Computed values

atomic H adsorbed on Rh(211) precovered with 5.6 C per nm², 1.07 nm² cell | rev-vdW-DF2 (remark: the layer rearranges into a lower form than its reference) | minimum adsorbate–surface H–Rh distance: 1.81 angstrom
H adsorbed on the Al/Rh-terminated (110) surface of RhAl with 3.0 preadsorbed Cl atoms per nm², 1.01 nm² cell | rev-vdW-DF2 | minimum adsorbate–surface H–Rh distance: 1.87 angstrom | minimum adsorbate–surface H–Al distance: 1.99 angstrom